[ωB97X-V] product complex for the gas-phase ligand-exchange reaction RuHF4 + SiH4 → RuH2F3 + SiH3F, quartet spin state: Ru-F distance (bond that the reaction breaks) = 2.21 Å, Ru-F Mayer bond order (bond that the reaction breaks) = 0.21, Si-H distance (bond that the reaction breaks) = 3.51 Å, Si-H Mayer bond order (bond that the reaction breaks) = 0.00, Ru-H distance (bond that the reaction forms) = 1.66 Å, Ru-H Mayer bond order (bond that the reaction forms) = 0.82
[ωB97X-V] RuHF4 + AlH3 → RuH2F3 + AlH2F ligand-exchange transition state in the gas phase, quartet state: Ru-F distance (breaking bond) = 2.36 Å, Ru-F Mayer bond order (breaking bond) = 0.25, Al-H distance (breaking bond) = 1.87 Å, Al-H Mayer bond order (breaking bond) = 0.28, Ru-H distance (forming bond) = 1.75 Å, Ru-H Mayer bond order (forming bond) = 0.65